DFT results

compound; case; method; remark; result
Ti_5/ML-WSe2 (ML = monolayer); lowest in energy among the flat-lying isomers; r2SCAN+rVV10; -; "shortest Ti-Ti distance in the cluster 2.70 Å; distance to the nearest surface Se atom 2.38 Å; net atomic charge summed over the cluster, Bader method 3.65 e; net spin magnetization of the cluster by Hirshfeld partitioning 0.0 Bohr magnetons; cluster–substrate binding energy excluding the relaxation of the detached cluster (positive = bound) 6.28 eV"
a 2-atom Ti cluster on bare Si(100), with buckled dimers (p(2×2)); lowest flat-lying form; r2SCAN+rVV10; "may include a change of the surface itself; an atom lies within the surface; the flat form isn't level"; "shortest Ti-Ti distance in the cluster 2.76 Å; distance to the nearest surface Si atom 2.58 Å; net atomic charge summed over the cluster, Bader method 2.28 e; net spin magnetization of the cluster by Hirshfeld partitioning 1.0 Bohr magnetons; cluster–substrate binding energy excluding the relaxation of the detached cluster (positive = bound) 8.07 eV"
a 5-atom Ti cluster on bare ZrN(100); lowest heaped or upright form; r2SCAN+rVV10; -; "shortest Ti-Ti distance in the cluster 2.45 Å; distance to the nearest surface N atom 1.97 Å; net atomic charge summed over the cluster, Bader method 1.07 e; net spin magnetization of the cluster by Hirshfeld partitioning 0.3 Bohr magnetons; cluster–substrate binding energy excluding the relaxation of the detached cluster (positive = bound) 11.74 eV"
Ti_6/ML-MoS2 (ML = monolayer); lowest in energy among the flat-lying isomers; r2SCAN+rVV10; -; "shortest Ti-Ti distance in the cluster 2.96 Å; distance to the nearest surface S atom 2.26 Å; net atomic charge summed over the cluster, Bader method 5.70 e; net spin magnetization of the cluster by Hirshfeld partitioning 4.8 Bohr magnetons; cluster–substrate binding energy excluding the relaxation of the detached cluster (positive = bound) 12.85 eV"